HSE06 hybrid DFT run on Ca2(O2)Cl2 (space group C2/m, monoclinic) finished: calculated direct gap Eg^dir = 5.76 eV